Q: What does DD-r²SCAN + one-dimensional multiphonon theory with HSE06 coupling give for a B–C defect pair (B_{Si}–C_{Si}) in beta-N₄Si₃ (overall spin moment 1 μB when the defect charge is 0, 0 μB when it is -1, metastable arrangement when it is 0) (remark: the pair isn't bound at some charges; from an extrapolated curve; near or past the s-wave limit, so it only shows fast capture; such values missed their lab check badly, and real capture can be far faster)?
A: The hole capture cross-section σ_p at 300 K via direct multiphonon emission, defect charge q = -1 before capture is 4.5e-14 cm².

Task: estimate the r²SCAN + one-dimensional multiphonon theory with HSE06 coupling result for a B–vacancy defect pair (B_{C}–Va_{C}) in 4H-CSi (on two quasi-cubic C lattice sites, total spin moment 0 μB in the +1 charge state and 1 μB in the 0 charge state) (remark: from an extrapolated curve; other routes probably dominate; such values missed their lab check badly, and real capture can be far faster).
Answer: σ_n (direct multiphonon, 300 K, q = +1) 8.4e-16 cm²

Task: estimate the HSE06 + one-dimensional multiphonon theory result for a Sb–Si defect pair (Sb_{Si}–Siᵢ) in Si-I (overall spin moment 0 μB when the defect charge is +1, 1 μB when it is 0, metastable arrangement when it is +1) (remark: it has rearranged away from the named sites; other routes probably dominate; such values missed their lab check badly, and real capture can be far faster).
Answer: hole capture cross-section σ_p at 300 K via direct multiphonon emission, defect charge q = 0 before capture 2.5e-19 cm², hole capture cross-section σ_p at 150 K via direct multiphonon emission, defect charge q = 0 before capture 2.9e-20 cm², hole capture cross-section σ_p at 450 K via direct multiphonon emission, defect charge q = 0 before capture 8.2e-19 cm², direct multiphonon rate coefficient for hole capture at T = 300 K into the defect with initial charge q = 0 3.9e-12 cm³/s and apparent activation energy E_σ for hole capture at charge 0, from the cross-section near 300 K 0.08 eV

Task: estimate the HSE06 + one-dimensional multiphonon theory result for a Cu-on-Al substitution in corundum (Al₂O₃) (spin state with total moment 1 μB for defect charge +1 and 2 μB for defect charge 0) (remark: other routes probably dominate; such values missed their lab check badly, and real capture can be far faster).
Answer: hole capture cross-section σ_p at 300 K via direct multiphonon emission, defect charge q = 0 before capture 6.8e-20 cm², hole capture cross-section σ_p at 150 K via direct multiphonon emission, defect charge q = 0 before capture 8.7e-20 cm², hole capture cross-section σ_p at 450 K via direct multiphonon emission, defect charge q = 0 before capture 6.6e-20 cm², direct multiphonon rate coefficient for hole capture at T = 300 K into the defect with initial charge q = 0 5.4e-13 cm³/s and apparent activation energy E_σ for hole capture at charge 0, from the cross-section near 300 K 0.00 eV